| compound | symmetry | case | functional | remark | formation energy with Fermi level in mid gap [eV] |
|---|---|---|---|---|---|
| 2H-MoS2 | P63/mmc | Ba on Mo's site, in the growth that favours it most | r2SCAN+rVV10 with HSE06 band edges | further charges may be stable | 7.71 |
| CaGeO3 | P-1, #2 | vanadium dopant on a Ge site, Wyckoff position 2i (0.28, 0.77, 0.5), at the chemical potential limit that most favours the defect | r2SCAN with HSE06 band edges | - | -0.08 |
| LaInS3 | Pnma | interstitial In, in the growth that favours it most | r2SCAN with HSE06 band edges | further charges may be stable | 2.45 |
| gamma-Si3N4 | Fd-3m | N on Si's site, site 8a at 0.12 0.12 0.12, in the growth that favours it most | r2SCAN with HSE06 band edges | further charges may be stable | 10.11 |
| Ca4GeP4 | P42/nmc | P vacancy, in the growth that favours it most | r2SCAN with HSE06 band edges | further charges may be stable | 0.51 |
| TiCa2O4 | Pnma, #62 | La dopant on a Ca site (LaCa), Wyckoff position 4c at (0.22, 0.25, 0.49), growth conditions giving the defect its lowest formation energy | r2SCAN with HSE06 band edges | further charges may be stable | -0.91 |
| C14H14Cl2N4Zn | P2_1, #4 | F dopant on a Cl site (FCl), Wyckoff position 2a at (0.08, 0.18, 0.37), chemical potentials set by the host's decomposition phases | r2SCAN+rVV10 with HSE06 band edges | - | 0.28 |
| ullmannite-type IrSbSe | P213 | As on Se's site, in the growth that favours it most | r2SCAN with HSE06 band edges | - | 0.33 |
| Zn3Te2Se | Cc | Se on Te's site, site 4a at 0.39 0.25 0.64, in the growth that favours it most | r2SCAN+rVV10 with HSE06 band edges | - | 0.04 |
| ordered Ba1.5Ca0.5Si | Ibam, #72 | P dopant on a Si site (PSi), growth conditions giving the lowest defect formation energy | r2SCAN with HSE06 band edges | further charges may be stable | -0.01 |
| Ag2Mo2O7 | P-1 | Sr on Ag's site, site 2i at 0.23 0.73 0.54, in equilibrium with the phases into which the crystal would decompose | r2SCAN with HSE06 band edges | further charges may be stable | 0.89 |
| ZnCaOS | P6_3mc, #186 | H at an interstitial site (H_i), growth conditions giving the lowest defect formation energy | r2SCAN with HSE06 band edges | - | 1.33 |
| P-Cu2MoS4 | - | Tm incorporated on the Cu sublattice, growth conditions giving the lowest defect formation energy | r2SCAN+rVV10 with HSE06 band edges | further charges may be stable | 3.16 |
| Li2CN2 | I4/mmm, #139 | N vacancy (VN), growth conditions giving the lowest defect formation energy | r2SCAN with HSE06 band edges | - | 0.87 |
| ordered MoSe1.5S0.5 | P3m1, #156 | S on the Se site (SSe), Wyck. 1a, frac. coords. 0 0 0.62, most defect-favoring growth limit | r2SCAN+rVV10 with HSE06 band edges | - | -0.03 |
| Tb2S3 | Pnma | interstitial H, in the growth that favours it most | r2SCAN with HSE06 band edges | - | 0.75 |